1. F-43m CdS(100) on I4/mmm K2HgO2(001): r2SCAN+rVV10 work of separation per unit area 0.451 J m-2, shortest distance across the interface 2.11 angstrom, interface dipole barrier 1.55 eV
2. I4/mmm MoSi2(101) on Pnma P2O5(100), fit 2: r2SCAN+rVV10 (remark: this method failed a lab check: work of separation) work of separation per unit area 0.149 J m-2
3. β-ThCl₄(101) covered by L12 trinickel silicide (100): r2SCAN+rVV10 (remark: this method failed a lab check: work of separation) work of separation per unit area 0.945 J m-2
4. titanium dioxide (101) (I4₁/amd) covered by orthorhombic tantalum(V) nitride (001): r2SCAN+rVV10 work of separation per unit area 1.71 J m-2, shortest distance across the interface 2.06 angstrom, interface dipole barrier -1.02 eV